DFT results

Task: estimate the r2SCAN + SOC result for Sc(OH)I2·5H2O (space group P-1).
Answer: valence spin splitting 0.00 meV, valence spin splitting coefficient α 0.00 eV Å, conduction spin splitting 0.00 meV and conduction spin splitting coefficient α 0.00 eV Å

Q: What does r2SCAN + SOC give for BaCa2GeBr8 (space group P2/m)?
A: The valence spin splitting is 0.00 meV, the valence spin splitting coefficient α is 0.00 eV Å, the conduction spin splitting is 0.00 meV and the conduction spin splitting coefficient α is 0.00 eV Å.

Q: What does r2SCAN + SOC give for CaMgSi2O6 (space group C2/c)?
A: The valence spin splitting is 0.00 meV, the valence spin splitting coefficient α is 0.00 eV Å, the conduction spin splitting is 0.00 meV and the conduction spin splitting coefficient α is 0.00 eV Å.

Q: What does r2SCAN + SOC give for BaAu2GeSe2S2 (space group C2)?
A: The valence spin splitting is 19 meV, the valence spin splitting coefficient α is 0.29 eV Å, the conduction spin splitting is 0.00 meV and the conduction spin splitting coefficient α is 0.14 eV Å.

Task: estimate the r2SCAN + SOC result for CaIn2S4 (space group P4122).
Answer: valence spin splitting 0.00 meV and conduction spin splitting 0.00 meV

Q: What does r2SCAN + SOC give for NaZnAsS3 (space group P2_1/m)?
A: The valence spin splitting is 0.00 meV, the valence spin splitting coefficient α is 0.00 eV Å, the conduction spin splitting is 0.00 meV and the conduction spin splitting coefficient α is 0.00 eV Å.

Q: What does r2SCAN + SOC give for NaSnICl2 (space group P2_1/m)?
A: The valence spin splitting is 0.00 meV, the valence spin splitting coefficient α is 0.00 eV Å, the conduction spin splitting is 0.00 meV and the conduction spin splitting coefficient α is 0.00 eV Å.

Task: estimate the r2SCAN + SOC result for C17H16INO2 (space group P2_1).
Answer: valence spin splitting 3 meV and conduction spin splitting 0.00 meV

Q: What does r2SCAN + SOC give for KTl2AsCl6 (space group R-3)?
A: The valence spin splitting is 0.00 meV, the valence spin splitting coefficient α is 0.00 eV Å, the conduction spin splitting is 0.00 meV and the conduction spin splitting coefficient α is 0.00 eV Å.

Q: What does r2SCAN + SOC give for Ba2PbB6O12 (space group R-3)?
A: The valence spin splitting is 0.00 meV, the valence spin splitting coefficient α is 0.00 eV Å, the conduction spin splitting is 0.00 meV and the conduction spin splitting coefficient α is 0.00 eV Å.

Task: estimate the r2SCAN + SOC result for Cs2(HF)(HF2)Cl (space group Fmm2).
Answer: valence spin splitting 10 meV, valence spin splitting coefficient α 0.08 eV Å and conduction spin splitting 0.00 meV

Q: What does r2SCAN + SOC give for CaAg2(CO3)2 (space group P-3)?
A: The valence spin splitting is 0.00 meV, the valence spin splitting coefficient α is 0.00 eV Å, the conduction spin splitting is 0.00 meV and the conduction spin splitting coefficient α is 0.00 eV Å.

Task: estimate the r2SCAN + SOC result for K2Mo2O5(SeO3)2 (space group Pnma).
Answer: valence spin splitting 0.00 meV, valence spin splitting coefficient α 0.00 eV Å, conduction spin splitting 0.00 meV and conduction spin splitting coefficient α 0.00 eV Å

Q: What does r2SCAN + SOC give for Sr6BiSb2P (space group P21/c)?
A: The valence spin splitting is 0.00 meV, the valence spin splitting coefficient α is 0.00 eV Å, the conduction spin splitting is 0.00 meV and the conduction spin splitting coefficient α is 0.00 eV Å.

Task: estimate the r2SCAN + SOC result for LaNbRh2Sb2 (space group Pmn2_1).
Answer: valence spin splitting 48 meV and conduction spin splitting 0.00 meV

Task: estimate the r2SCAN + SOC result for LaSc(AsO4)2 (space group P-3m1).
Answer: valence spin splitting 0.00 meV, valence spin splitting coefficient α 0.00 eV Å, conduction spin splitting 0.00 meV and conduction spin splitting coefficient α 0.00 eV Å